At the DFT (r2SCAN) level, Mg2RhAs (F-43m) shows a formation energy of -0.29 eV/atom.